r²SCAN+rVV10 predicts that a surface Ga atom (bonded to 4 O, and to O of the adsorbate; 1.9 Å below the adsorbate-free surface's top heavy atom) beside the adsorbed product of the step OH* + H2O2 → OOH* + H2O on hydroxylated β-Ga2O3(010), with 5.8 terminal OH and 5.8 bridging OH per nm² (coverage 0.73 per nm²) (remark: the product may have lower forms) has a shortest Ga-O bond distance of 1.88 Å, a longest Ga–O bond length of 2.01 Å and a Ga(surface)-O(adsorbate) bond distance of 1.88 Å.